DFT results

| Formula | Space group | Case | Functional | Remark | Result |
|---|---|---|---|---|---|
| MgP₂ | Cmce, no. 64 | - | SevenNet-l3i5 (machine-learned potential) | - | minimum optical phonon frequency ω_min at the Γ point (imaginary modes negative) 72.17 cm^-1 |
| HfSnS₂Se₂ | C2/m, no. 12 | - | rVV10 | - | minimum optical phonon frequency ω_min at the Γ point (imaginary modes negative) 30.23 cm^-1 |
| TaW₇ | I4/mmm, no. 139 | - | r2SCAN meta-GGA | - | minimum optical phonon frequency ω_min at the Γ point (imaginary modes negative) 129.5 cm^-1 |
| PtCu₁₅ | P-6m2, no. 187 | - | DFT (PBEsol) | - | minimum optical phonon frequency ω_min at the Γ point (imaginary modes negative) 67.42 cm^-1 |
| CaHfN₂ | P4/nmm, no. 129 | - | DFT (PBEsol) | doubtful: two programs disagree under PBEsol | minimum optical phonon frequency ω_min at the Γ point (imaginary modes negative) -33.34 cm^-1 |
| BaTiSe₃ | P3m1, no. 156 | shear strain of +1.5% between the [0001] and [11-20] directions | DFT (PBEsol) | - | minimum optical phonon frequency ω_min at the Γ point (imaginary modes negative) 77.52 cm^-1 |
| Au₃AlSbP | P2₁/m, no. 11 | - | PET-MAD-S 1.6 (machine-learned potential) | - | minimum optical phonon frequency ω_min at the Γ point (imaginary modes negative) 17.12 cm^-1 |
| Co₄Ni₃Cu | P2/m, no. 10 | - | MACE-MPA-0 (machine-learned potential) | - | minimum optical phonon frequency ω_min at the Γ point (imaginary modes negative) 98.79 cm^-1 |
| Ni₂Cu₃Au₃ | P2/m, no. 10 | - | EAM (force field) | - | minimum optical phonon frequency ω_min at the Γ point (imaginary modes negative) 41.21 cm^-1 |
| Ga7P2N4Sb | R3m | - | PET-OMAD-S (machine-learned potential) | - | minimum optical phonon frequency ω_min at the Γ point (imaginary modes negative) 20.58 cm^-1 |
| Rb₂SiH₆ | Fm-3m, no. 225 | - | BLYP | - | minimum optical phonon frequency ω_min at the Γ point (imaginary modes negative) 74.33 cm^-1 |
| CoCu₆ | C2/m, no. 12 | - | MACE-MPA-0 (machine-learned potential) | - | minimum optical phonon frequency ω_min at the Γ point (imaginary modes negative) 101.8 cm^-1 |
| TaAgGa₂ | P4/mmm, no. 123 | - | DFT (PBEsol) | - | minimum optical phonon frequency ω_min at the Γ point (imaginary modes negative) 96.38 cm^-1 |
| Ti₇Ni₆ | R-3m, no. 166 | - | DFT (PBEsol) | - | minimum optical phonon frequency ω_min at the Γ point (imaginary modes negative) 88.70 cm^-1 |
| NaScS₂ | R-3m, no. 166 | +1.5% [11-20] uniaxial strain | DFT (PBEsol) | - | minimum optical phonon frequency ω_min at the Γ point (imaginary modes negative) 141.2 cm^-1; direction-averaged optical dielectric constant 6.253; polarization-averaged long-wavelength refractive index 2.501 |
| HfCr₂In | P4/mmm, no. 123 | - | DFT (PBEsol) | not the ground state | minimum optical phonon frequency ω_min at the Γ point (imaginary modes negative) 111.7 cm^-1 |
| Lu₆Bi₂O | Fm-3m, no. 225 | - | MACE-MPA-0 (machine-learned potential) | - | minimum optical phonon frequency ω_min at the Γ point (imaginary modes negative) 33.52 cm^-1 |
| NaLi₂Rh₃Te₆ | R-3, no. 148 | - | DFT (PBEsol) | - | minimum optical phonon frequency ω_min at the Γ point (imaginary modes negative) 70.03 cm^-1 |
| PbH₃BrClF | Pnma, no. 62 | pressure: 4 GPa | r²SCAN+D3(BJ) | - | minimum optical phonon frequency ω_min at the Γ point (imaginary modes negative) 26.82 cm^-1 |
| C₁₈H₁₄O₂Se₂ | P-1, no. 2 | pressure: 4 GPa | r²SCAN+D3(BJ) | - | minimum optical phonon frequency ω_min at the Γ point (imaginary modes negative) 60.62 cm^-1 |
| LaAgF₄ | P4/mmm, no. 123 | - | PET-MAD-S 1.6 (machine-learned potential) | - | minimum optical phonon frequency ω_min at the Γ point (imaginary modes negative) 78.32 cm^-1 |
| AgZnIn₂ | R-3m, no. 166 | - | DFT (PBEsol) | - | minimum optical phonon frequency ω_min at the Γ point (imaginary modes negative) 51.20 cm^-1 |
| BaCuTe₂ | P4/nmm, no. 129 | - | DFT (PBEsol) | - | minimum optical phonon frequency ω_min at the Γ point (imaginary modes negative) 29.76 cm^-1 |
| Ag₂MgI₄ | Cmmm, no. 65 | - | vdW-DF2 | - | minimum optical phonon frequency ω_min at the Γ point (imaginary modes negative) 37.84 cm^-1 |
| SnSi₇ | P-4m2, no. 115 | at the lattice parameters of GeSi₇ | r2SCAN meta-GGA | - | minimum optical phonon frequency ω_min at the Γ point (imaginary modes negative) 74.15 cm^-1 |
| Au₂GaAl₂ | Cmc2₁, no. 36 | - | DFT (PBEsol) | - | minimum optical phonon frequency ω_min at the Γ point (imaginary modes negative) 25.71 cm^-1 |
| Ge₅Si₃C₆ | Cm, no. 8 | - | PET-OMat-S (machine-learned potential) | - | minimum optical phonon frequency ω_min at the Γ point (imaginary modes negative) 95.87 cm^-1 |
| RbBeSb | P63/mmc | - | DFT (PBEsol) | - | minimum optical phonon frequency ω_min at the Γ point (imaginary modes negative) 44.24 cm^-1 |
| ScPd₂Ga | Cmcm, no. 63 | - | DFT (PBEsol) | - | minimum optical phonon frequency ω_min at the Γ point (imaginary modes negative) 80.06 cm^-1 |
| Co₃PdNi₄ | Cm, no. 8 | - | EAM (force field) | - | minimum optical phonon frequency ω_min at the Γ point (imaginary modes negative) 78.13 cm^-1 |
| C₁₀H₆N₄O₄ | Fmmm, no. 69 | pressure: 0.5 GPa | r²SCAN+D3(BJ) | - | minimum optical phonon frequency ω_min at the Γ point (imaginary modes negative) 87.81 cm^-1 |
| ZnRh₇ | Fm-3m, no. 225 | - | HSE06 hybrid DFT | - | minimum optical phonon frequency ω_min at the Γ point (imaginary modes negative) 118.0 cm^-1 |